A Zn atom (neighbours O at 1.93, 1.97, 2.03 and 2.05 Å; nearest metal Zn at 2.99 Å) in low-density non-crystalline InGaZnO₄ (mass density 4.75 g/cm³) (defect-free, melt-quenched sample 1) was studied in r²SCAN ΔSCF (remark: not checked against measurements; a learned potential made the glass), where its Zn 2p BE shift vs. mean Zn BE of the defect-free film equals -0.53 eV.